crystal; space group; case; functional; remark; result
Y3Lu3Zn2N2; R-3m; -; r²SCAN; -; "density ρ 7.660 g/cm^3; mean nearest-neighbour (NN) spacing 2.519 Å; a-axis lattice constant 6.628 Å; lattice parameter c 32.49 Å; average Lu-site bond length (2 nearest neighbors) 2.314 Å"
YFeIn5; P4/mmm; -; PET-OMat-S (machine-learned potential); not the ground state; "isotropic shear modulus μ (Hill approximation) 30.55 GPa; modulus of elasticity (Hill average) 75.65 GPa; elastic stiffness c11 86.75 GPa; elastic stiffness c12 17.81 GPa; elastic stiffness c13 33.96 GPa; elastic stiffness c33 91.11 GPa"
Hf3TaS2Te5Se; Pm; -3% (010) biaxial strain; rVV10; -; calculated bandgap 0.00 eV
MgGa2Te4; Aem2; -; PBEsol; -; cell volume per atom 31.3 A^3/atom
Pt5S2Se4Te4; P3m1; -; rev-vdW-DF2; -; E_form -0.35 eV atom⁻¹
CsK2InBr4; I4/mmm; under 4 GPa pressure; r²SCAN-L; -; cell volume per atom 33.3 A^3/atom
Ta2TiNb3C6; P3m1; -; LDA; -; density of states within about 0.4 eV of the Fermi energy 0.462 states/eV per atom
C7H7IN2S; P-1; under 2 GPa pressure; HSE06+D3; -; "calculated smallest direct gap 4.046 eV; harmonic mean of the directional hole effective masses 1.829 m₀"
YCuO3; Pm-3m; lattice fixed to that of LaCuO3; PBEsol; -; density of states within about 0.2 eV of the Fermi energy 0.219 states/eV per atom
Ca2NCl; R-3m; -; TPSS; -; cell volume per atom 19.2 A^3/atom
RuPtCuAl6; P4mm; -; HSE12s; -; density of states within about 0.2 eV of the Fermi energy 0.297 states/eV per atom
Au8Ag; I4/mmm; -; r²SCAN; -; cell volume per atom 17.7 A^3/atom